Computed values

crystal & symmetry & system & method & remark & result \\
\hline
an adlayer of NO on Ni(111) & - & 0.85 nm² cell & rev-vdW-DF2 & - & work function at a coverage of 14.2 per nm² 5.87 eV; Δq_Bader per adsorbate (mean, negative for electron gain) at 14.2 nm⁻² -0.37 e; work function at a coverage of 15.3 per nm² 6.38 eV; Δq_Bader per adsorbate (mean, negative for electron gain) at 15.3 nm⁻² -0.41 e \\
adsorbed layer of oxygen atoms on the N termination of epsilon-TaN(101̄1) & - & 1.12 nm² cell & rev-vdW-DF2 & the surface itself rearranges & work function at a coverage of 7.1 per nm² 5.10 eV; Δq_Bader per adsorbate (mean, negative for electron gain) at 7.1 nm⁻² -1.14 e; work function at a coverage of 10.7 per nm² 5.67 eV; Δq_Bader per adsorbate (mean, negative for electron gain) at 10.7 nm⁻² -1.08 e \\
Ta & Im3̄m, no. 229 & freestanding 0.66-nm-thick (100)-oriented thin film, 4 atomic layers & RPBE on rescaled r²SCAN geometries & this method missed its lab check on elements' work functions & Φ 3.71 eV \\
TiSi₂ & Fddd, no. 70 & freestanding 0.43-nm-thick (001)-oriented thin film, with a the shortest axis and c the longest, 2 atomic layers & RPBE on rescaled r²SCAN geometries & this method missed its lab check on elements' work functions & Φ 3.80 eV \\
pseudomorphic Ti/Mo(110) & - & 2 monolayers & r²SCAN+rVV10 & - & electron work function 4.24 eV; shortest interfacial bond length to substrate Mo 2.77 Å; layer-resolved Hirshfeld spin moment per atom of the top layer, absolute value 1.33 μ_B; top-layer d-band centroid relative to the Fermi energy 1.41 eV \\
CH₃ adlayer on the Rh(211) surface & - & 1.07 nm² cell & rev-vdW-DF2 & - & work function at a coverage of 7.5 per nm² 4.63 eV; Δq_Bader per adsorbate (mean, negative for electron gain) at 7.5 nm⁻² -0.16 e; work function at a coverage of 8.4 per nm² 4.65 eV; Δq_Bader per adsorbate (mean, negative for electron gain) at 8.4 nm⁻² -0.17 e; work function at a coverage of 9.4 per nm² 4.71 eV; Δq_Bader per adsorbate (mean, negative for electron gain) at 9.4 nm⁻² -0.15 e \\
pseudomorphic Ni/V(100) & - & 3 monolayers & r²SCAN+rVV10 & the slab's magnetism may be an artefact & electron work function 4.27 eV; shortest interfacial bond length to substrate V 2.46 Å; net atomic charge from Bader analysis, per first-layer atom -0.58 e; layer-resolved Hirshfeld spin moment per atom of the top layer, absolute value 1.00 μ_B; top-layer d-band centroid relative to the Fermi energy -1.75 eV \\
NO(ads) on RuSi(110) (CsCl structure type), mixed Ru–Si termination & - & 0.97 nm² cell & rev-vdW-DF2 & - & work function at a coverage of 12.3 per nm² 5.73 eV; Δq_Bader per adsorbate (mean, negative for electron gain) at 12.3 nm⁻² -0.62 e \\
NbAs & I4₁md, no. 109 & unsupported nanowire of diameter 0.61 nm with its axis along [110], made, 8 atoms per repeat, as Nb4As4 & DFT (r2SCAN) & this method missed its lab check on elements' work functions; partly reconstructed from the ideal cut & Φ 4.36 eV \\
Ru(0001) surface carrying 4.0 adsorbed nitrogen atoms per nm², with no termination before adsorption & - & 0.76 nm² cell & rev-vdW-DF2//r²SCAN+rVV10 & r2SCAN+rVV10 missed its lab check on level shifts & WF 5.55 eV; Δφ vs. the unmodified surface 0.31 eV \\
NH/NbSi₂(101̄2) adlayer system with Si termination & - & 1.53 nm² cell & rev-vdW-DF2 & the surface itself rearranges & work function at a coverage of 2.0 per nm² 4.44 eV; Δq_Bader per adsorbate (mean, negative for electron gain) at 2.0 nm⁻² -1.39 e; work function at a coverage of 3.9 per nm² 3.92 eV; Δq_Bader per adsorbate (mean, negative for electron gain) at 3.9 nm⁻² -1.41 e; work function at a coverage of 5.9 per nm² 3.59 eV; Δq_Bader per adsorbate (mean, negative for electron gain) at 5.9 nm⁻² -1.37 e \\
an adlayer of CHC on Si-terminated CoSi2(111) & - & 1.12 nm² cell & rev-vdW-DF2 & the surface itself rearranges; may be far too high, as forms that rebuild the surface were set aside & work function at a coverage of 15.2 per nm² 3.30 eV; Δq_Bader per adsorbate (mean, negative for electron gain) at 15.2 nm⁻² -1.49 e \\